Simulation summary

| Compound | Symmetry | System | Method | Remark | Result |
|---|---|---|---|---|---|
| amorphous indium gallium zinc oxide with an atomic ratio of In:Ga:Zn = 2:1:2 | - | Zn atom (bonded to 5 O; 3.82 Å from the defect) at interstitial H (charge -1; as H on metal; nearest metals Zn at 1.5 Å, Zn at 1.9 Å, Zn at 2.3 Å, In at 2.7 Å and Zn at 3.3 Å) | DFT-r2SCAN | not checked against measurements; a learned potential made the glass; usually not the lowest form at this charge; includes a lasting rearrangement of the glass; without the cell's charged background, about 0.2 eV higher per unit of positive charge; with the core hole its sign may differ | initial-state Zn 1s binding-energy shift (relative to its element's mean in the defect-free film) -0.06 eV; initial-state Zn 1s binding-energy shift (relative to the same atom without the defect) 0.24 eV |
| AlN | P63mc, #186 | H interstitial at the (11-20) prismatic stacking fault, with a shift of 1/2[1-101], charge +1 | DFT-r2SCAN | - | Bader charge of H (on the lowest site in the fault) 0.33 e; distance from H to its nearest atom (on the lowest site in the fault) 1.031 Å; Bader charge of H (far from the fault) 0.24 e; distance from H to its nearest atom (far from the fault) 1.01 Å |